Calculated properties

Si2N2O (Cmc21), Al on Si's site next to B on Si's site, in its lowest form at each charge by HSE (remark: its two charges lie on unlike sites or axes; not checked against measurements) => (0/−) charge transition level above the VBM 0.94 eV, shift per unit pressure of the (0/-1) defect level measured from the valence band edge, E_T − E_V 10 meV/GPa, linear pressure coefficient of E_CBM − ε(0/-1) 48 meV/GPa